DFT results

RbNbO(AsO4)Cl (P4/nmm) by r2SCAN shifted to the HSE06 gap -> direct-transition absorption onset at α = 1 × 10⁴ cm⁻¹ 5.00 eV, calculated E$_{onset}$ − E$_{g}$ 0.19 eV, direct-transition absorption onset at α = 10 × 10⁴ cm⁻¹ 5.48 eV, α at 589 nm (direct transitions only) 0.00 per μm, limiting efficiency of a 0.5-micrometre-thick solar cell based on the direct absorption spectrum 0.0 %
monoclinic Ca$_{3}$Tl$_{2}$Br$_{8}$ (C2/m) by r2SCAN shifted to the HSE06 gap + SOC -> direct-transition absorption onset at α = 1 × 10⁴ cm⁻¹ 4.53 eV, calculated E$_{onset}$ − E$_{g}$ 0.02 eV, direct-transition absorption onset at α = 10 × 10⁴ cm⁻¹ 4.71 eV, α at 589 nm (direct transitions only) 0.00 per μm, limiting efficiency of a 0.5-micrometre-thick solar cell based on the direct absorption spectrum 0.0 %
monoclinic Li$_{3}$CoCO$_{7}$P (P2$_{1}$/m) by r2SCAN+U shifted to the HSE06 gap -> direct-transition absorption onset at α = 1 × 10⁴ cm⁻¹ 5.81 eV, calculated E$_{onset}$ − E$_{g}$ 0.94 eV, direct-transition absorption onset at α = 10 × 10⁴ cm⁻¹ 6.52 eV, α at 589 nm (direct transitions only) 0.00 per μm, limiting efficiency of a 0.5-micrometre-thick solar cell based on the direct absorption spectrum 0.0 %
monoclinic PuCsO$_{4}$ (P2$_{1}$/c) by r2SCAN shifted to the HSE06 gap -> direct-transition absorption onset at α = 1 × 10⁴ cm⁻¹ 3.37 eV, calculated E$_{onset}$ − E$_{g}$ 0.15 eV, direct-transition absorption onset at α = 10 × 10⁴ cm⁻¹ 3.62 eV, α at 589 nm (direct transitions only) 0.00 per μm, limiting efficiency of a 0.5-micrometre-thick solar cell based on the direct absorption spectrum 1.9 %
monoclinic C$_{17}$H$_{19}$NO$_{2}$S (Cc) by r2SCAN+rVV10 shifted to the HSE06 gap -> direct-transition absorption onset at α = 1 × 10⁴ cm⁻¹ 3.82 eV, calculated E$_{onset}$ − E$_{g}$ 0.00 eV, direct-transition absorption onset at α = 10 × 10⁴ cm⁻¹ 3.82 eV, α at 589 nm (direct transitions only) 0.00 per μm, limiting efficiency of a 0.5-micrometre-thick solar cell based on the direct absorption spectrum 0.2 %
monoclinic C$_{8}$H$_{5}$BrO$_{3}$ (P2$_{1}$/c) by r2SCAN+rVV10 shifted to the HSE06 gap -> direct-transition absorption onset at α = 1 × 10⁴ cm⁻¹ 3.11 eV, calculated E$_{onset}$ − E$_{g}$ 0.01 eV, direct-transition absorption onset at α = 10 × 10⁴ cm⁻¹ 3.21 eV, α at 589 nm (direct transitions only) 0.00 per μm, limiting efficiency of a 0.5-micrometre-thick solar cell based on the direct absorption spectrum 3.4 %
matlockite-type barium fluoroiodide (P4/nmm) by r2SCAN+rVV10 shifted to the HSE06 gap -> direct-transition absorption onset at α = 1 × 10⁴ cm⁻¹ 5.52 eV, calculated E$_{onset}$ − E$_{g}$ 0.54 eV, direct-transition absorption onset at α = 10 × 10⁴ cm⁻¹ 6.24 eV, α at 589 nm (direct transitions only) 0.00 per μm, limiting efficiency of a 0.5-micrometre-thick solar cell based on the direct absorption spectrum 0.0 %
triclinic C$_{15}$H$_{22}$O$_{3}$ (P1) by r2SCAN+rVV10 shifted to the HSE06 gap -> direct-transition absorption onset at α = 1 × 10⁴ cm⁻¹ 4.92 eV, calculated E$_{onset}$ − E$_{g}$ 0.03 eV, direct-transition absorption onset at α = 10 × 10⁴ cm⁻¹ 4.99 eV, α at 589 nm (direct transitions only) 0.00 per μm, limiting efficiency of a 0.5-micrometre-thick solar cell based on the direct absorption spectrum 0.0 %
rhombohedral OsNa$_{4}$H$_{6}$ (R-3c) by r2SCAN shifted to the HSE06 gap -> direct-transition absorption onset at α = 1 × 10⁴ cm⁻¹ 3.72 eV, calculated E$_{onset}$ − E$_{g}$ 0.40 eV, direct-transition absorption onset at α = 10 × 10⁴ cm⁻¹ 3.99 eV, α at 589 nm (direct transitions only) 0.00 per μm, limiting efficiency of a 0.5-micrometre-thick solar cell based on the direct absorption spectrum 0.6 %
monoclinic C$_{14}$H$_{10}$N$_{4}$S$_{2}$ (P2$_{1}$/c) by r2SCAN+rVV10 shifted to the HSE06 gap -> direct-transition absorption onset at α = 1 × 10⁴ cm⁻¹ 2.89 eV, calculated E$_{onset}$ − E$_{g}$ 0.04 eV, direct-transition absorption onset at α = 10 × 10⁴ cm⁻¹ 2.91 eV, α at 589 nm (direct transitions only) 0.00 per μm, limiting efficiency of a 0.5-micrometre-thick solar cell based on the direct absorption spectrum 5.0 %
rhombohedral CaTl$_{3}$Cs$_{3}$Cl$_{8}$ (R-3m) by r2SCAN+rVV10 shifted to the HSE06 gap -> direct-transition absorption onset at α = 1 × 10⁴ cm⁻¹ 5.04 eV, calculated E$_{onset}$ − E$_{g}$ 0.33 eV, direct-transition absorption onset at α = 10 × 10⁴ cm⁻¹ 5.39 eV, α at 589 nm (direct transitions only) 0.00 per μm, limiting efficiency of a 0.5-micrometre-thick solar cell based on the direct absorption spectrum 0.0 %
monoclinic SrBaSiO$_{4}$ (P2$_{1}$/m) by r2SCAN shifted to the HSE06 gap -> direct-transition absorption onset at α = 1 × 10⁴ cm⁻¹ 6.62 eV, calculated E$_{onset}$ − E$_{g}$ 0.30 eV, direct-transition absorption onset at α = 10 × 10⁴ cm⁻¹ 7.25 eV, α at 589 nm (direct transitions only) 0.00 per μm, limiting efficiency of a 0.5-micrometre-thick solar cell based on the direct absorption spectrum 0.0 %